PBE predicts that Ta₆CN₂ [P312, no. 149] (+1.6% biaxial strain in the (10-10) plane, other dimensions held) has a density of states within about 0.2 eV of the Fermi level of 0.320 states/eV per atom, an energy relative to the unstrained cell of 13.78 meV/atom and a mean in-plane stress, positive in tension of 9.821 GPa. PBEsol gives AgNi₂Sn [Fm3̄m, no. 225] a density of states within about 0.2 eV of the Fermi level of 0.544 states/eV per atom and a mean Fermi velocity of 6.386 10⁵ m/s. RPBE gives PbSnCdS₃ [I4mm, no. 107] a density of states within about 0.2 eV of the Fermi level of 0.036 states/eV per atom. PBE predicts that Hf₂ZrC₃ [I4/mmm, no. 139] (on the lattice of Hf2TaC3) has a density of states within about 0.2 eV of the Fermi level of 0.133 states/eV per atom. PBE predicts that Ta₂VMoP₄ [Pm, no. 6] (-2% uniaxial strain along [010]) has a density of states within about 0.2 eV of the Fermi level of 0.394 states/eV per atom, an energy relative to the unstrained cell of 3.982 meV/atom and a uniaxial stress, positive in tension of -4.126 GPa. r2SCAN+rVV10 gives CoAgAl₂ [P4/mmm, no. 123] a density of states within about 0.2 eV of the Fermi level of 0.229 states/eV per atom, a mean Fermi velocity of 8.807 10⁵ m/s, a spin polarisation near the Fermi level of 19.14 % and a largest spin moment on one atom of 0.782 μB. PW91 predicts that zinc-blende NbN [F-43m] has a density of states within about 0.2 eV of the Fermi level of 0.728 states/eV per atom and a mean Fermi velocity of 3.526 10⁵ m/s. PBEsol gives Ti₃VSi₃Ge [Pm, no. 6] (-1% biaxial strain in the (010) plane) a density of states within about 0.2 eV of the Fermi level of 0.637 states/eV per atom, an energy relative to the unstrained cell of 1.866 meV/atom and a mean in-plane stress, positive in tension of -2.079 GPa. PBEsol gives VW₃ [Cmmm, no. 65] a density of states within about 0.2 eV of the Fermi level of 0.475 states/eV per atom. LDA gives TaNb2W4Al [P4/mmm] (+1.2% biaxial strain in the (110) plane) a density of states within about 0.2 eV of the Fermi level of 0.914 states/eV per atom. PBEsol gives epsilon-TiH₂ a density of states within about 0.2 eV of the Fermi level of 0.379 states/eV per atom and a mean Fermi velocity of 2.502 10⁵ m/s. r²SCAN gives Zn₃P₂ [Pn3̄m, no. 224] a density of states within about 0.2 eV of the Fermi level of 0.074 states/eV per atom. PBE gives PbSi3C2Ge2 [Cmm2] (-3% uniaxial strain along [001]) a density of states within about 0.2 eV of the Fermi level of 0.311 states/eV per atom, an energy relative to the unstrained cell of 4.333 meV/atom and a uniaxial stress, positive in tension of -2.717 GPa. LDA predicts that fcc Pd (at 10 GPa) has a density of states within about 0.2 eV of the Fermi level of 2.131 states/eV per atom and a mean Fermi velocity of 2.970 10⁵ m/s. PBEsol predicts that Hf₆CoBi₂ [P6̄2m, no. 189] has a density of states within about 0.2 eV of the Fermi level of 0.623 states/eV per atom. PBE gives PtCoB₂ [I4̄m2, no. 119] (+1.5% biaxial strain in the (001) plane, other dimensions held) a density of states within about 0.2 eV of the Fermi level of 0.280 states/eV per atom, an energy relative to the unstrained cell of 6.861 meV/atom and a mean in-plane stress, positive in tension of 7.803 GPa. PBE gives Ta₃Mn₃Sn₂ [P6̄m2, no. 187] a density of states within about 0.2 eV of the Fermi level of 0.841 states/eV per atom, a spin polarisation near the Fermi level of -16.53 % and a largest spin moment on one atom of 1.875 μB. PBE gives Ta₃Nb₃Ge₂ [R32, no. 155] (+1.5% uniaxial strain along [0001]) a density of states within about 0.2 eV of the Fermi level of 1.206 states/eV per atom, an energy relative to the unstrained cell of 1.522 meV/atom and a uniaxial stress, positive in tension of 2.036 GPa. PBE predicts that MoNi2Cu [P-6m2] has a density of states within about 0.2 eV of the Fermi level of 0.944 states/eV per atom, a mean Fermi velocity of 3.410 10⁵ m/s, a Drude plasma energy (mean over directions) of 5.267 eV, a Drude plasma energy (in the basal plane) of 5.670 eV, a Drude plasma energy (along c) of 4.353 eV and a resistivity times mean free path, ρλ (mean over directions) of 8.201 10⁻¹⁶ Ω m². LDA gives TaW2 [Fmmm] (-0.75% biaxial strain in the (001) plane) a density of states within about 0.2 eV of the Fermi level of 0.423 states/eV per atom, a mean Fermi velocity of 8.446 10⁵ m/s, an energy relative to the unstrained cell of 2.598 meV/atom and a mean in-plane stress, positive in tension of -3.563 GPa. PBE gives Au2In3Sb [R3m] a density of states within about 0.2 eV of the Fermi level of 0.362 states/eV per atom. PBEsol gives MnFe₅ [P2/m, no. 10] (-1% biaxial strain in the (010) plane) a density of states within about 0.2 eV of the Fermi level of 1.036 states/eV per atom, a spin polarisation near the Fermi level of 43.26 %, a largest spin moment on one atom of 2.158 μB, an energy relative to the unstrained cell of 3.064 meV/atom and a mean in-plane stress, positive in tension of -4.713 GPa. PBE gives Mn₃Co₃Sn₂ [P4mm, no. 99] (+2.25% uniaxial strain along [100]) (remark: not the ground state) a density of states within about 0.2 eV of the Fermi level of 1.081 states/eV per atom, a spin polarisation near the Fermi level of -35.26 % and a largest spin moment on one atom of 2.730 μB. PBEsol+SOC gives beta-Sn [I4₁/amd, no. 141] a density of states within about 0.2 eV of the Fermi level of 0.498 states/eV per atom and a mean Fermi velocity of 12.07 10⁵ m/s.